Computed values

PBE gives Ta$_{4}$CN [P$\bar{3}$] (remark: doubtful: it includes the strain energy of another functional's geometry) a relative energy vs. P31m ordering of -5.679 meV/atom.